Computed values

| Compound | System | Method | Remark | Intrinsic coercive field for forward switching, from the steepest slope of the energy path [MV/cm] | Homogeneous-switching coercive field from the path's steepest slope, backward [MV/cm] |
|---|---|---|---|---|---|
| polar orthorhombic (Pca21) Hf0.5Zr0.5O2 with Lu on 6.25% of the cation sites and Ta on 6.25% of the cation sites | stress-free, one quasi-random Hf14Zr14Lu2Ta2O64 cell, uniform polarization reversal with oxygen crossing the cation planes, through Pbcm | r2SCAN | the same calculation in r2SCAN+rVV10 missed its lab check; real films switch at far lower fields | 17.0 | 16.9 |
| w-AlN:Lu with Lu at 16.7% of cation sites | uniform switching path through layered-hexagonal, (0001) film, ε_biax = -2%, one quasirandom Al40Lu8N48 cell | r2SCAN+rVV10 | this method missed its lab check; real films switch at far lower fields | 42.5 | 42.2 |
| Ce-alloyed polar Pca2₁ Hf0.25Zr0.75O2 with Ce on 6.25% of cation sites | fully relaxed, one Zr23Hf7Ce2O64 SQS, uniform switching through the tetragonal P4_2/nmc structure | r2SCAN | the same calculation in r2SCAN+rVV10 missed its lab check; real films switch at far lower fields | 10.2 | 9.9 |
| polar orthorhombic (Pca21) ZrO2 with Y on 6.25% of the cation sites and compensating vacancies on 1.56% of the O sites | stress-free, one quasi-random Zr30Y2O63 cell, uniform polarization reversal through the tetragonal structure | PBEsol | the same calculation in r2SCAN+rVV10 missed its lab check; real films switch at far lower fields | 7.5 | 5.8 |
| wurtzite GaN with Ca on 4.17% of the cation sites and Ti on 4.17% of the cation sites | stress-free, one quasi-random Ga44Ca2Ti2N48 cell, uniform polarization reversal through the layered hexagonal structure | LDA | the same calculation in r2SCAN+rVV10 missed its lab check; real films switch at far lower fields | 37.1 | 36.5 |
| wurtzite GaN with B on 8.33% of the cation sites | stress-free, one quasi-random Ga44B4N48 cell, uniform polarization reversal through the layered hexagonal structure | r2SCAN+rVV10 | this method missed its lab check; real films switch at far lower fields | 37.7 | 38.0 |
| polar orthorhombic (Pca21) Hf0.5Zr0.5O2 with Sn on 18.8% of the cation sites | stress-free, one quasi-random Hf13Zr13Sn6O64 cell, uniform polarization reversal with oxygen crossing the cation planes, through Pbcm | r2SCAN+rVV10 | this method missed its lab check; real films switch at far lower fields | 14.6 | 14.6 |
| polar o-HfO2 with 6.25% of the cations replaced by Al, placed by filling adjacent cation planes normal to its b axis in turn, and 1.56% of the O sites vacant for compensation | zero stress, Hf30Al2O63 supercell, homogeneous switching via Pbcm with O atoms crossing the cation planes | LDA | the same calculation in r2SCAN+rVV10 missed its lab check; real films switch at far lower fields | 18.9 | 19.0 |